Calculated properties

Task: estimate the hybrid DFT (HSE06) result for NbV3O10 in P-4m2.
Answer: computed layer band gap 2.94 eV

Task: estimate the DD-RSH-CAM result for interstitial O in BaTa2O6 in P-31m (remark: further charges may be stable).
Answer: transition level above valence band (0/-2) 4.01 eV and transition level below conduction band (0/-2) 3.62 eV

Task: estimate the hybrid DFT (HSE06) result for a (10-11)-oriented CaZn3(CO3)4 surface in R32 (terminated by 2 O over Zn, from the bulk band edges).
Answer: ionization energy 8.09 eV

Q: What does r2SCAN with HSE06 band edges give for interstitial Cu (Cu_i) in Y2(CN2)3 in C2/m?
A: The unpaired electrons (charge +2) is 1, the unpaired electrons (charge +1) is 0.00, the unpaired electrons (charge 0) is 1 and the unpaired electrons (charge -1) is 0.00.

Q: What does DFT (r2SCAN) give for a (10-10)-oriented C40 CrSi2 surface (terminated by 2 Si over Si, from the bulk band edges)?
A: The ionization energy is 4.55 eV.

Task: estimate the DFT (r2SCAN) result for a neutral N monovacancy (VN) in Sr3P3N7 in P2/c (Wyckoff site 4g, x = 0.33, y = 0.01, z = 0.1, nitrogen-rich environment).
Answer: unrelaxed formation energy 4.02 eV and change of net moment 1 μB

Q: What does r2SCAN+rVV10 with HSE06 band edges give for a Bi-on-Sr antisite (BiSr) in SrBiS2F in P4/nmm (in the growth regime where the defect forms most readily) (remark: further charges may be stable; By its imaginary polar vibration the perfect crystal would distort at 0 K, and these numbers are for the undistorted form)?
A: The formation energy with Fermi level in mid gap is -0.12 eV.

Task: estimate the r2SCAN+rVV10 result for smirnite (Bi2O2(TeO3)).
Answer: formation energy -1.33 eV per atom

Q: What does DFT (r2SCAN) give for a self-trapped hole polaron in Y3Ga5O12 in Ia-3d?
A: The trapping energy is 0.60 eV, the level above valence band is 2.00 eV and the distortion energy is 1.40 eV.

Task: estimate the DFT (r2SCAN) result for a (1 0 1)-oriented AgCu2MnSe4 surface in I-42m (terminated by Ag over Se).
Answer: work function 5.48 eV

Q: What does r2SCAN with HSE06 band edges give for interstitial H (H_i) in Cu2HfTe2S in C2/m (in the growth regime where the defect forms most readily)?
A: The formation energy with Fermi level in mid gap is 1.97 eV.

Q: What does r2SCAN with HSE06 band edges give for a N dopant on an O site (NO) in La2Pd2O5 in P42/m (Wyckoff position 8k (0.2, 0.59, 0.24))?
A: The zero phonon line (hole capture at charge -1) is 1.62 eV, the relaxation energy (hole capture at charge -1) is 0.47 eV, the mean phonon energy (hole capture at charge -1) is 43 meV, the lower bound on the Huang Rhys factor (hole capture at charge -1) is 11.1, the classical barrier to nonradiative capture (hole capture at charge -1) is 0.69 eV and the emission peak if radiative (hole capture at charge -1) is 1.14 eV.

Q: What does DFT (r2SCAN) give for a (1 1 0)-oriented Cu2HgSnSe3S surface in Cm (terminated by a half-occupied layer of Se over Hg)?
A: The work function is 5.00 eV.

Task: estimate the DFT (r2SCAN) result for a (1 1 0)-oriented Sc2VIr5B2 surface in P4/mbm (terminated by a half-occupied layer of V over ScIr2).
Answer: surface energy 2.58 J/m²

Task: estimate the hybrid DFT (HSE06) result for a (0 0 1)-oriented CuHgSCl surface in Pmma (terminated by Cl over Cu2Hg, from the bulk band edges).
Answer: electron affinity 4.44 eV

Q: What does hybrid DFT (HSE06) give for a Ga-on-Ag antisite (GaAg) in AgGaGeS4 in I-4 (remark: further charges may be stable)?
A: The transition level above valence band (+2/0) is 1.75 eV and the transition level below conduction band (+2/0) is 1.32 eV.

Task: estimate the hybrid DFT (HSE06) result for the C-Al pair (CSi–AlSi) in β-SiC (remark: shallow levels aren't counted).
Answer: highest stable charge 1 e and lowest stable charge -1 e

Task: estimate the DD-RSH-CAM result for an O monovacancy (VO) in ordered Mg0.75Zn0.25O in Pmmm (Wyckoff 2s, x = 0.5, y = 0, z = 0.24) (remark: further charges may be stable).
Answer: transition level above valence band (+2/+1) 3.57 eV, transition level below conduction band (+2/+1) 3.23 eV, transition level above valence band (+1/0) 4.18 eV and transition level below conduction band (+1/0) 2.62 eV

Task: estimate the DFT (r2SCAN) result for a (1 0 0)-oriented orthorhombic PtSi surface (terminated by Si over 2 Pt).
Answer: surface energy 1.60 J/m²

Q: What does hybrid DFT (HSE06) give for a (1 0 0)-oriented MgSc2O4 surface in Fd-3m (terminated by a half-occupied layer of Mg over Sc2O4, from the bulk band edges)?
A: The ionization energy is 6.86 eV.

Q: What does hybrid DFT (HSE06) give for a (1 0 0)-oriented SrAl4O7 surface in Pmn21 (terminated by Al over 2 O, from the bulk band edges)?
A: The ionization energy is 7.94 eV.

Q: What does hybrid DFT (HSE06) give for the vacancy-N pair (VO–NO) in MgO (remark: N_O–v_O(+5) may not be converged)?
A: The metastable transition level above valence band (+5/+4) is 0.16 eV and the metastable transition level below conduction band (+5/+4) is 6.38 eV.

Task: estimate the r2SCAN with HSE06 band edges result for a Mg dopant on a Si site (MgSi) in α-Si3N4 (6c lattice site at (0.09, 0.83, 0.29) in reduced coordinates) (remark: further charges may be stable).
Answer: transition level above valence band (-1/-2) 1.91 eV and transition level below conduction band (-1/-2) 4.23 eV

Task: estimate the DFT (r2SCAN) result for a (1 1 0)-oriented SrBe13 surface in Fm-3c (terminated by Be over 2 Be).
Answer: surface energy 2.09 J/m²

Task: estimate the r2SCAN with HSE06 band edges result for a F dopant on an O site (FO) in SrGa2O4 in P21/c (at (0.19, 0.72, 0.42) on a 4e lattice site).
Answer: emission width at 300 K (hole capture at charge 0) 0.84 eV

Task: estimate the DFT (r2SCAN) result for a (1 0 0)-oriented MgCu2-type ZrZn2 surface (terminated by a half-occupied layer of Zr over 2 Zn).
Answer: moment within spheres of topmost atoms (Zr) 0.63 μB

Q: What does DFT (r2SCAN) give for a single tungsten impurity atom in C54 TiSi2 (remark: it replaces Ti)?
A: The heat of solution at saturation is -0.04 eV and the change of volume is -3.1 Å³ per solute atom.

Q: What does PBE0 give for Mg on Zr's site next to Sr on Zr's site in monoclinic ZrO2 in P21/c (remark: the host may rearrange around Mg_Zr–Sr_Zr(-2))?
A: The metastable transition level above valence band (-1/-2) is 1.49 eV.

Q: What does r2SCAN with HSE06 band edges give for a P monovacancy (VP) in BaZnPF in P4/nmm (remark: further charges may be stable)?
A: The transition level above valence band (+1/0) is 1.21 eV and the transition level below conduction band (+1/0) is 0.01 eV.

Task: estimate the DFT (r2SCAN) result for a (0 1 0)-oriented perovskite LaPdO3 surface (terminated by a half-occupied layer of O over Pd).
Answer: work function 5.36 eV

Task: estimate the hybrid DFT (HSE06) result for the S-Al pair (SO–AlSi) in α-quartz SiO2 in P3221.
Answer: net spin moment (charge +2) 1 μB, net spin moment (charge +1) 0 μB, net spin moment (charge 0) 1 μB and net spin moment (charge -1) 0 μB

Q: What does hybrid DFT (HSE06) give for the Si-F pair (SiY–FO) in bixbyite Y2O3?
A: The metastable transition level above valence band (+2/+1) is 4.63 eV, the metastable transition level below conduction band (+2/+1) is 1.03 eV, the metastable transition level above valence band (+1/0) is 3.94 eV and the metastable transition level below conduction band (+1/0) is 1.72 eV.